crystal & system & theory & remark & net growth per cycle (GPC) of Ru at 400 °C [atoms/nm²] \\
\hline
thermal atomic layer deposition of Ru on Ru(0001) from Ru(dmbd)(CO)$_3$ and HCOOH, with the metal precursor dosed first & doses: 10 Pa for 2 s then 100 Pa for 10 s, with 5 s purges, dmbd: 2,3-dimethylbutadiene & a mean-field microkinetic model on rev-vdW-DF2 (worse than guessing on published processes) & this model missed its lab check; the model has no sink for the precursor's carbon, so any that stays limits growth; self-limited growth & 3.3 \\